DFT results

r²SCAN+rVV10 gives Fm-3m PbS(110) on Fd-3m Ca2Ta2O7(110) a separation work of 0.541 J m⁻², a shortest interatomic distance across the interface of 2.29 Å and an interface dipole of 1.16 eV.

r²SCAN+rVV10 gives a ZnTe(110) [F-43m]/AgAlSe2(101) [I-42d] junction a separation work of 0.257 J m⁻², a shortest interatomic distance across the interface of 2.45 Å and an interface dipole of -0.374 eV.

r²SCAN+rVV10 predicts that the N-terminated antiperovskite-structured Ti3AlN(111)–K(110) interface has an ideal work of separation (W_sep) of 1.12 J m⁻², a Wad (capped at 2γ_metal) of 0.265 J m⁻², a contact angle of 0 deg and an equilibrium interfacial distance d0 of 2.22 Å.

r²SCAN+rVV10 gives a PaN(111) [Fm-3m]/Cu(100) [Fm-3m] junction, lattice match 2 a separation work of 3.28 J m⁻², a shortest interatomic distance across the interface of 2.71 Å and a contact potential difference V_CPD of -1.33 eV.

r²SCAN+rVV10 predicts that F-43m CdTe(110) on Pnma LaInO3(100) has a separation work of 0.554 J m⁻², a shortest interatomic distance across the interface of 2.17 Å and an interface dipole of 0.596 eV.

r²SCAN+rVV10 predicts that a PbTi3O7(001) [P2_1/m]/Ag2MoO4(111) [Fd-3m] junction has a separation work of 1.17 J m⁻², a shortest interatomic distance across the interface of 1.87 Å and an interface dipole of 0.0595 eV.

r²SCAN+rVV10 gives I4/mmm In(101) on I4/mmm ZrAl3(001) a separation work of 1.93 J m⁻², a shortest interatomic distance across the interface of 2.89 Å and a contact potential difference V_CPD of -0.240 eV.

r²SCAN+rVV10 predicts that the X1 oxyorthosilicate-structured La2SiO5(−101)–In(101) interface (remark: this method failed a lab check: a work of adhesion's change between two substrates) has an ideal work of separation (W_sep) of 0.540 J m⁻², a Wad (capped at 2γ_metal) of 0.544 J m⁻² and a contact angle of 86.9 deg.

r²SCAN+rVV10 predicts that a HfSe3(001) [P2_1/m]/CuInSe2(103) [I-42d] junction has a separation work of 0.224 J m⁻², a shortest interatomic distance across the interface of 2.39 Å and an interface dipole of -0.254 eV.

r²SCAN+rVV10 gives C2/c Y2SiO5(10-1) on Fd-3m Ge(111) a separation work of 1.06 J m⁻², a shortest interatomic distance across the interface of 1.90 Å and an interface dipole of -1.00 eV.

r²SCAN+rVV10 predicts that Fm-3m Cu(100) on I41/a CaWO4(101), fit 3 (remark: this method failed a lab check: work of separation) has a separation work of 0.694 J m⁻².

r²SCAN+rVV10 gives a ScAl3(110) [Pm-3m]/Al2TiO5(010) [Cmcm] junction (remark: this method failed a lab check: work of separation) a separation work of 1.36 J m⁻².